Calculated properties

Formula & Space group & System & Method & Remark & Result \\
\hline
Pb2SnS2Cl2 & C2/m & - & r2SCAN+rVV10 & - & effective mass of electrons 0.45 m_0 \\
SrPd2P3 & P2_1/c & - & DFT (r2SCAN) & - & effective mass of electrons 0.59 m_0 \\
C14H8N6O4Pb & P2_12_12 & - & r2SCAN+rVV10 & - & bulk elastic modulus 31 GPa \\
La6PN4 & Cmcm & - & DFT (r2SCAN) & - & logarithmic volume derivative of the magnetic moment 5.82; inverse volume compressibility 86.0 GPa \\
Nb3Cu2N & P4132 & - & DFT (r2SCAN) & - & shear modulus μ 105 GPa; tensile modulus 270 GPa; Poisson's ratio 0.29; mass per unit volume 8.53 g/cc; inverse volume compressibility 215 GPa; universal anisotropy factor AU 0.07 \\
K3Nb3O6(BO3)2 & P-62m & - & DFT (r2SCAN) & - & mass per unit volume 3.85 g/cc \\
Sc6Ir5Pt & Cmmm & Ir-193 Mossbauer data & DFT (r2SCAN) & - & ⟨δ⟩ relative to Ir metal 1.20 mm/s \\
Sc5SnSi2 & I4/mcm & - & DFT (r2SCAN) & - & Fermi-level density of states g(EF) in the presence of SOC 0.94 per eV per atom \\
Ag2ZnBr4 & I-42m & - & r2SCAN+rVV10 & - & C11 19.8 GPa; C12 13.1 GPa; C13 19.4 GPa; C33 26.9 GPa; C44 4.0 GPa; C66 2.5 GPa \\
ordered AlAs0.5P0.5 & I-42d & - & DFT (r2SCAN) & - & shear modulus μ 48.2 GPa; tensile modulus 121 GPa; Poisson's ratio 0.26; mass per unit volume 3.06 g/cc; inverse volume compressibility 83.0 GPa; universal anisotropy factor AU 0.51 \\
Rh3InGe2 & P6_3/mmc & - & DFT (r2SCAN) & - & shear modulus μ 56.0 GPa; tensile modulus 150 GPa; Poisson's ratio 0.34; mass per unit volume 10.1 g/cc; inverse volume compressibility 151 GPa; universal anisotropy factor AU 1.2 \\
La2Ni4ZnAs3 & P-4m2 & - & DFT (r2SCAN) & - & color coordinate L* 72; a* coordinate in CIELAB color space -3; CIE b* 2; colour coordinate C* (CIELAB) 3 \\
MgNiGe2 & Cmcm & - & DFT (r2SCAN) & - & reflectance (λ = 450 nm) 55 %; reflectance (λ = 550 nm) 56 %; reflectance (λ = 633 nm) 59 %; reflectance (λ = 650 nm) 60 % \\
NaCaRhCl6 & P-31c & - & r2SCAN+rVV10 & - & effective hole mass parallel to the ab plane 6.2 m_0; c-axis hole effective mass 3.9 m_0 \\
BaRhRuO6 & P312 & - & DFT (r2SCAN) & - & O quadrupolar coupling magnitude 3.34 MHz; position of the highest-frequency peak in the oxygen NQR spectrum 0.928 MHz \\
Ca2La3Pt2 & C2/m & - & DFT (r2SCAN) & - & C46 -1.1 GPa \\
SrTaS3 & Pnma & - & DFT (r2SCAN) & - & mean Bader effective charge QB of Sr 1.54 e; mean Bader effective charge QB of Ta 2.03 e; mean Bader effective charge QB of S -1.19 e \\
Sc4GaSiO & Cmcm & - & DFT (r2SCAN) & - & E_form -1.38 eV atom⁻¹ \\
TbOF & R-3m & - & hybrid DFT (HSE06) & 4f levels left out & calculated energy gap 6.56 eV \\
CsLiThO3 & Cmcm & - & r2SCAN shifted to the HSE06 gap & - & long-wavelength refractive index 1.81; ε∞ 3.29; real refractive index (589 nm) 1.84; birefringence in the long-wavelength limit 0.097; Δn at 589 nm 0.103; V-number 43 \\
PtCu2 & C2/m & - & DFT (r2SCAN) & - & mean Bader basin volume V_Bader of Pt 17.4 Å3; mean Bader basin volume V_Bader of Cu 10.6 Å3 \\
Mn2AlCr3S8 & R-3m & - & DFT (r2SCAN) & - & C11 147 GPa; C12 66.2 GPa; C13 55.3 GPa; C33 154 GPa; C44 34.5 GPa; C14 9.5 GPa \\
ScSn & Cmcm & 119Sn Mössbauer spectrum & DFT (r2SCAN) & - & Sn IS vs. CaSnO3 or SnO2 1.90 mm/s; tin quadrupole splitting Δ 1.03 mm/s; electric field gradient Vzz at Sn -11.9 ×10²¹ V/m²; EFG asymmetry parameter η at the Sn site 0.57 \\
YGa2BO6 & C2/c & - & DFT (r2SCAN) & - & mean Bader basin volume V_Bader of Y 12.3 Å3; mean Bader basin volume V_Bader of Ga 9.0 Å3; mean Bader basin volume V_Bader of B 1.1 Å3; mean Bader basin volume V_Bader of O 13.8 Å3 \\
Sm2MoO6 & C2/c & - & DFT (r2SCAN) & - & C11 188 GPa; C12 68.4 GPa; C13 87.6 GPa; C22 198 GPa; C23 79.2 GPa; C33 230 GPa \\
BaMg6Zn6 & Immm & - & DFT (r2SCAN) & - & volume 19.7 Å³/atom \\
Rb3PrEr2S6 & C2/m & - & r2SCAN+rVV10 & - & shortest Er–S distance 2.74 Å; shortest Pr–S distance 2.86 Å; shortest Rb–S distance 3.25 Å \\
Ca12MgAg5 & Immm & - & DFT (r2SCAN) & - & volume 32.2 Å³/atom \\
La3Rh8Au & R-3m & - & DFT (r2SCAN) & - & real part of the relative permittivity at 633 nm -11; imaginary relative permittivity (2nk) at 633 nm 29 \\
Ca5CuGa4 & P4/mmm & - & DFT (r2SCAN) & - & electric field gradient Vzz at Cu -0.54 ×10²¹ V/m²; EFG asymmetry parameter η at the Cu site 0.00; Cu quadrupolar coupling magnitude 2.86 MHz; position of the highest-frequency peak in the copper NQR spectrum 1.43 MHz \\
Ca7H12At2 & P-6 & - & DFT (r2SCAN) & - & hull distance 69 meV per atom; mass per unit volume 3.73 g/cc; energy of formation including the spin-orbit interaction -0.717 eV atom⁻¹ \\
CaCu3Ir4O12 & Im-3 & - & DFT (r2SCAN) & - & EFG asymmetry parameter η at the O site 0.66; O quadrupolar coupling magnitude 6.66 MHz; position of the highest-frequency peak in the oxygen NQR spectrum 1.86 MHz \\